Computed values

formula	symmetry	case	theory	remark	result	observed
HfSn3S2Se6	P3m1	I substituting for Se (site 3 of 6), 1 in 18	vdW-DF-C09	doubtful: it includes the strain energy of another functional's geometry	substitution energy -0.29 eV	-
Ge3N8Si3	P-6	V_Ge^×, supercell of 28 atoms	DFT-PBEsol	-	net spin moment of the cell 3.935 μB; largest spin moment on one atom 0.603 μB	-
Bi2BrCd2ClO4	Pm	-	PBE+D3(BJ)	-	mean distance from Cl to its nearest neighbour 2.560 Å; mean distance from Br to its nearest neighbour 2.645 Å	-
CdP2	Pna21	(010) surface, 5.5 Å film	DFT (r2SCAN)	-	ionization potential 4.52 eV	-
shandite Co3InS2Sn	-	-	DFT-PBEsol	-	lattice constant a 5.216 Å; lattice constant c 13.40 Å	a = 5.314 Å (rhombohedral)
AlAs3Ga2	Cmc21	(010)-oriented surface, film 6.9 angstroms in thickness	PET-MAD-S 1.6+D3(BJ) (machine-learned potential)	-	surface energy 0.78 J/m2	-
Cd2MgSe2Te2Zn	P1	-	PBEsol+U	-	electron effective mass 0.10 m_e	-
orthorhombic GeS	-	sheet, 1L	rVV10	-	hole mass (harmonic mean over directions) 0.384 m_e	-